PBEsol predicts that Ni$_2$GaAl$_2$ (P$\bar{3}$m1, trigonal) has a resistivity ρ at 300 K of 5.7 μΩ·cm. r²SCAN predicts that LiMgHfB$_6$ (P$\bar{6}$m2, hexagonal) has a resistivity ρ at 300 K of 15.7 μΩ·cm. r²SCAN gives rock-salt scandium bismuthide a resistivity ρ at 300 K of 19.6 μΩ·cm. PBEsol predicts that Ru4Pd2Ag7Zn2Ge2Si (P4/mmm) has a resistivity ρ at 300 K of 8.3 μΩ·cm. r²SCAN predicts that YCuSi$_2$ (Cmcm, orthorhombic) has a resistivity ρ at 300 K of 19.9 μΩ·cm. PBEsol gives nickel diphosphide (Pnnm, orthorhombic) a resistivity ρ at 300 K of 20.0 μΩ·cm. r²SCAN gives Sc$_2$O (Fd$\bar{3}$m, cubic) a resistivity ρ at 300 K of 79.9 μΩ·cm. PBEsol predicts that Co$_4$Si$_7$P (P$\bar{4}$3m, cubic) has a resistivity ρ at 300 K of 10.7 μΩ·cm. r²SCAN gives ordered PtHg$_{0.2}$Zn$_{0.8}$ (P4/mmm, tetragonal) a resistivity ρ at 300 K of 4.2 μΩ·cm. r²SCAN gives HfTaC2 (R-3m) a resistivity ρ at 300 K of 16.5 μΩ·cm. r²SCAN predicts that MgCuGe (P4/nmm) has a resistivity ρ at 300 K of 8.9 μΩ·cm. r²SCAN predicts that Pd$_3$Au$_2$Cd (P$\bar{3}$m1, trigonal) has a resistivity ρ at 300 K of 3.8 μΩ·cm.